DFT results

## ScAl2N3 (space group #186), applied [1-100]–[11-20] shear of +3.38%
r2SCAN results
lowest optical-branch frequency at the BZ center (negative for an imaginary mode): 71.87 cm-1
average electronic part of the relative permittivity: 5.067
n_avg (long-wavelength limit, mean over directions): 2.251

## ZrSnO4 (space group #65)
PBEsol results
lowest optical-branch frequency at the BZ center (negative for an imaginary mode): 116.0 cm-1

## Ga4Te2SeS (space group #8)
PET-OMAD-S (machine-learned potential) results
lowest optical-branch frequency at the BZ center (negative for an imaginary mode): -46.37 cm-1

## In2AlNAs2 (space group #119)
PET-MAD-S 1.6 (machine-learned potential) results
lowest optical-branch frequency at the BZ center (negative for an imaginary mode): 69.05 cm-1

## rhombohedral GaLaO3 (space group R-3c), -1.2% biaxial strain in the (0001) plane
PBE results
lowest optical-branch frequency at the BZ center (negative for an imaginary mode): -47.90 cm-1

## NbW (space group #67)
MACE-MPA-0 (machine-learned potential) results
lowest optical-branch frequency at the BZ center (negative for an imaginary mode): 83.90 cm-1

## Al3PAs2 (space group #119), -2.25% axial strain in the [100] direction
PBE results
lowest optical-branch frequency at the BZ center (negative for an imaginary mode): 90.49 cm-1
average electronic part of the relative permittivity: 8.965
n_avg (long-wavelength limit, mean over directions): 2.994

## LiTiWO5 (space group #38)
CHGNet 0.3.0 (machine-learned potential) results
lowest optical-branch frequency at the BZ center (negative for an imaginary mode): 46.94 cm-1

## C40 chromium disilicide, -1.2% axial strain in the [0001] direction
r2SCAN results
lowest optical-branch frequency at the BZ center (negative for an imaginary mode): 210.4 cm-1

## GeSi3 (space group R3m), +3% biaxial strain in the (0001) plane
PBEsol results
lowest optical-branch frequency at the BZ center (negative for an imaginary mode): 89.90 cm-1

## GaAlS3 (space group #31)
PBEsol results
lowest optical-branch frequency at the BZ center (negative for an imaginary mode): -80.29 cm-1

## B2 TiRu (space group #221), +2.4% axial strain in the [110] direction
PW91 results
lowest optical-branch frequency at the BZ center (negative for an imaginary mode): 198.5 cm-1

## HfZrSe4 (space group #115), at 3 GPa
PBEsol results
lowest optical-branch frequency at the BZ center (negative for an imaginary mode): -38.61 cm-1

## HfWO5 (space group #51)
r2SCAN results
lowest optical-branch frequency at the BZ center (negative for an imaginary mode): -243.3 cm-1

## chalcopyrite cadmium germanium arsenide, (001) plane strained biaxially by +1.5%
r2SCAN results
lowest optical-branch frequency at the BZ center (negative for an imaginary mode): 47.40 cm-1

## Ga2Al2P3As (space group Pm)
PBEsol results
lowest optical-branch frequency at the BZ center (negative for an imaginary mode): 70.73 cm-1

## NaAu (sodium auride) (space group #227), at the lattice parameters of NaIn
PBEsol results
lowest optical-branch frequency at the BZ center (negative for an imaginary mode): 10.84 cm-1

## La3FeAl2O9 (space group P4/mmm)
CHGNet 0.3.0 (machine-learned potential) results
lowest optical-branch frequency at the BZ center (negative for an imaginary mode): -96.95 cm-1

## GeSi5 (space group #156), at 2 GPa
PBEsol results
lowest optical-branch frequency at the BZ center (negative for an imaginary mode): 78.48 cm-1

## HfSiO4 (hafnium silicate) (space group #65)
revPBE results
lowest optical-branch frequency at the BZ center (negative for an imaginary mode): 141.3 cm-1

## Pb2SSe (space group #123), +3% axial strain in the [001] direction
WC results
lowest optical-branch frequency at the BZ center (negative for an imaginary mode): -49.60 cm-1

## marcasite-type OsP2 (space group Pnnm), -0.8% uniaxial strain along [010]
r2SCAN results
lowest optical-branch frequency at the BZ center (negative for an imaginary mode): 157.9 cm-1

## Mo3Ag (space group #10)
EAM (force field) results
lowest optical-branch frequency at the BZ center (negative for an imaginary mode): 88.99 cm-1

## BaSrAs (space group #44)
MACE-MPA-0 (machine-learned potential) results
lowest optical-branch frequency at the BZ center (negative for an imaginary mode): 27.96 cm-1